DFT results

With HSE06, we obtain for Ag substituting for Ge in ZrGeO4 in I41/a (1 in 4) a lattice constant a of 4.928 Å, a lattice constant c of 10.51 Å, a mean distance from the doped site to its 4 nearest neighbours of 1.996 Å and a change in volume per atom of 2.271 %.
With r2SCAN+rVV10, we obtain for Ca2MnI6 in R-3 a lattice constant a of 7.547 Å, a lattice constant c of 20.76 Å, a density of 4.362 g/cm³, a mean distance to the nearest neighbour of 2.974 Å and a mean spacing of the layers of 6.919 Å.